LuCuNI(11-20) surface [P3m1], slab thickness = 3.7 Å; DFT-PBEsol; electron affinity (EA): 2.54 eV
SrZn2As2(11-20) surface [P-3m1], slab thickness = 8.5 Å; DFT-PBE; electron affinity (EA): 3.11 eV
HfO2 [Pca21], (100) surface, 5.2 Å film; DFT-PBEsol; electron affinity (EA): 3.28 eV [experiment: HfO2 (phase not stated): electron affinity 2.5 eV]
BiSbSeTe2, neutral Sb-on-Bi antisite (next to 3 Se and 3 Te) in a sheet, 20-atom cell; HSE06@PBE (remark: doubtful); electron affinity (EA): 4.69 eV
PtSTe, free-standing 2D crystal; DFT-PBE (remark: doubtful); electron affinity (EA): 5.38 eV
NbS2Cl2 [C2/m], free-standing 2D crystal, layer count 2; DFT (LDA); electron affinity (EA): 4.30 eV
LiAgCl2(11-20) surface [R3m], slab thickness = 6.0 Å; vdW-DF-cx; electron affinity (EA): 3.54 eV
KLaC2O6(010) surface [Cm], slab thickness = 10.4 Å; DFT-PBEsol; electron affinity (EA): 2.11 eV
3R-MoSe2 [R3m], sheet, 2 layers; HSEsol (remark: doubtful); electron affinity (EA): 3.86 eV
Zn5S2Se2Te(11-20) surface [R3m], slab thickness = 4.0 Å; DFT-PBEsol; electron affinity (EA): 3.11 eV
SnPtSe4 [P2/m], free-standing 2D crystal, 1-layer; DFT (LDA); electron affinity (EA): 4.81 eV
Si3N4, (0001) thin film, roughly 7 angstroms thick; HSE06@PBE; electron affinity (EA): 3.34 eV
GdFeO3-type BaZrS3(100) surface, slab thickness = 14.2 Å; vdW-DF-cx; electron affinity (EA): 4.85 eV
SnO [Pmn21], sheet, 2 layers; HSE06@PBE; electron affinity (EA): 2.96 eV [experiment: SnO (P4/nmm): electron affinity 3.8 eV (printed film about 4 nm thick, UPS)]
W2SSe3 [Pmc2_1], free-standing 2D crystal, layer count 2; DFT (LDA) (remark: doubtful); electron affinity (EA): 4.35 eV
LaAsTe(010) surface [Pnma], slab thickness = 4.1 Å; PBEsol+D3; electron affinity (EA): 4.54 eV
2H-AlN(10-10) surface, slab thickness = 16.3 Å; r²SCAN+D3(BJ); electron affinity (EA): 2.55 eV [experiment: AlN (wurtzite, P63mc): electron affinity 1.9 eV (298 K)]
LaYO3(11-20) surface [P3m1], slab thickness = 7.6 Å; HSE06@PBE; electron affinity (EA): 1.10 eV
cubic double perovskite Ba2YNbO6(110) surface, slab thickness = 9.0 Å; LAK; electron affinity (EA): 3.06 eV
CsKH2F4(100) surface [I422], slab thickness = 5.9 Å; DFT-PBEsol (remark: doubtful: the cells may differ in a second way, such as a distortion that only some of them made, so their differences needn't come from the stated change); electron affinity (EA): 1.19 eV
4H-CdI2 [P6_3mc], free-standing 2D crystal, 1-layer; r²SCAN+D3(BJ); electron affinity (EA): 3.74 eV
MgO [Fm-3m], (001) surface, 12.6 Å film; DFT (r2SCAN); electron affinity (EA): 1.15 eV [experiment: MgO (Fm-3m): electron affinity 1.2 eV]
Mg3SSeTe(100) surface [Imm2], slab thickness = 4.3 Å; DFT-PBEsol (remark: doubtful: the cells may differ in a second way, such as a distortion that only some of them made, so their differences needn't come from the stated change); electron affinity (EA): 3.06 eV
Ga2AlNP2 [Imm2], (100) surface, 5.4 Å film; DFT-PBEsol; electron affinity (EA): 4.86 eV